Computed values

* wurtzite-type Al0.75Sc0.25N with gallium substituted on 16.7% of the cation sites, (0001) thin film, +3% epitaxial strain, one Al28Sc12Ga8N48 SQS supercell, lowest unconstrained path found for ferroelectric switching of 48 f.u.: PBEsol (remark: not checked against measurements) switching barrier 54.7 meV per formula unit
* wurtzite AlN with Ga on 83.3% of the cation sites, stress-free, one quasi-random Ga40Al8N48 cell, lowest unconstrained path found for polarization reversal in 48 formula units: r2SCAN (remark: not checked against measurements) switching barrier 111.2 meV per formula unit
* polar Pca2₁ phase of Hf0.5Zr0.5O2 with 6.25 cat.% Sc and compensating vacancies on 1.56% of O sites, (111) thin film, 0% epitaxial strain, one Hf15Zr15Sc2O63 SQS supercell, lowest unconstrained path found for ferroelectric switching of 32 f.u.: PBEsol (remark: not checked against measurements; its saddle is one of uniform reversal) switching barrier 42.9 meV per formula unit
* wurtzite AlN with Mg on 8.33% of the cation sites and Si on 8.33% of the cation sites, stress-free, one quasi-random Al40Mg4Si4N48 cell, uniform polarization reversal through the layered hexagonal structure: PBEsol (remark: not checked against measurements) switching barrier 187.3 meV per formula unit, energy of the reversed state relative to the start, with the dopants left in place 2.0 meV per formula unit, spontaneous polarization (half the charge switched along c) 134.0 μC/cm²